Computed values

[GGA-PBEsol] Fe5PtPdNi3 (P4mm): lowest optical phonon at the zone centre (negative if imaginary) = 58.47 cm⁻¹
[SevenNet-l3i5 (machine-learned potential)] Ca2PtP (Amm2): lowest optical phonon at the zone centre (negative if imaginary) = 108.0 cm⁻¹